First-principles data

Within RPBE ΔSCF on r²SCAN+rVV10 geometries, a Ga atom (bonded to 3 Br) of gaseous gallium tribromide (GaBr3) (molecule in vacuo) (remark: its lab check passed, but lacked some of these elements) is found to have a core-level Ga 2p3/2 binding-energy shift (relative to Ga bonded to 3 C in gaseous GaMe3) of 2.42 eV.

Within r²SCAN+rVV10, the band of the Hf-Cl stretch of Cl bonded to Hf (2 modes per cell) at the reacting site after the step O-H* + HfCl4 → O-HfCl3* + HCl on fully passivated Si(100)-2×1 with one OH on each dimer atom along one side of the row and one H on each along the other (1.2 nm² per periodic cell) (remark: the product may have lower forms) is found to have a harmonic wavenumber of the band's lowest mode of 353 cm-1, a harmonic wavenumber of the band's highest mode of 372 cm-1, a harmonic wavenumber (as seen by a field normal to the surface) of 372 cm-1 and a harmonic wavenumber (as seen by a field parallel to the surface) of 363 cm-1.

O<sub>3</sub> adsorbed on the Rh(111) surface precovered with 6.0 × 10^14 Cl atoms/cm² (slab cell with a surface area of 1.01 nm²) was studied in rev-vdW-DF2 (remark: an adsorbed state may be short-lived; it may split as it lands), where its shortest bond from adsorbate O to surface Rh equals 1.96 Å and its longest O-O bond length within the adsorbate equals 1.43 Å.

the reaction IrCl3* + Zn* → IrCl2* + ZnCl* on Ir(111) was studied in harmonic transition-state theory on rev-vdW-DF2 (remark: this method missed its lab check on barriers; the saddle is only one stage's, and another may be higher; DFT didn't follow the whole path), where its log10 of the forward rate constant in s⁻¹ (200 °C, per site at unit coverages) equals 11.8, its log10 of the forward rate constant in s⁻¹ (300 °C, per site at unit coverages) equals 11.9 and its log10 of the forward rate constant in s⁻¹ (400 °C, per site at unit coverages) equals 12.0.

Within HSE06 on r²SCAN+rVV10 geometries, polar orthorhombic (Pca21) HfO<sub>2</sub> with Fe on 6.25% of the cation sites and compensating vacancies on 1.56% of the O sites (stress-free, one SQS (Hf<sub>30</sub>Fe<sub>2</sub>O<sub>63</sub>), homogeneous switching, polar layers become spacers and spacers become polar) (remark: another path to the same state is lower) is found to have a calculated band gap (at the transition state) of 4.0 eV.

Within HSE06 hybrid DFT, the oxygen vacancy next to oxygen-site sulfur (V<sub>O</sub>–S<sub>O</sub>) in bixbyite diindium trioxide in Ia-3, No. 206 (in the lowest-energy configuration along its migration path) (remark: a rival form or path lies close; not checked against measurements) is found to have a relaxation volume (charge +2, Fermi level at the valence band top) of 11.3 Å³ and a relaxation volume (charge +2, Fermi level at the conduction band bottom) of 23.2 Å³.

the gas-phase reaction Zr(NMe2)3(OMe) → ZrH(NMe2)3 + HCHO was studied in PBE0-D3(BJ) (remark: not checked against measurements; the saddle lies below the separated products), where its activation enthalpy at 298 K (one step) equals 239.0 kJ/mol and its activation entropy at 298 K and 1 bar (one step) equals -12 J/(mol K).

the decomposition of chemisorbed or physisorbed SiHN(CH<sub>3</sub>)<sub>2</sub> to surface-bound SiN(CH<sub>3</sub>)<sub>2</sub> and H on Ni/Si-terminated NiSi(111) was studied in rev-vdW-DF2 (remark: not checked against measurements), where its reaction energy (each species adsorbed separately) equals -0.34 eV.